First-principles data

r2SCAN+U gives VBeF4 (space group Cmcm) a crystal density of 3.29 g/cc.
DFT-r2SCAN gives Cr5CsTe4Se4 (space group C2/m) a crystal density of 5.65 g/cc, an E_hull (compound itself excluded from the hull) of 27 meV/atom, a cohesive energy of 3.42 eV/atom and an electronic density of states at the Fermi level N(E_F) of 0.17 per eV per atom.